Computed values

formula	system	theory	remark	initial mean ICOHP of intact Cu–Cu backbonds, surface Cu later bonded to 1 added O [eV]	final-state average ICOHP of the unbroken back bonds to Cu of surface Cu atoms having 1 added O neighbours [eV]
initially bare Cu(110), after adsorbing 1.4 O per nm²	0.72 nm² cell	r2SCAN+rVV10	from a provisional projection	-0.89	-0.75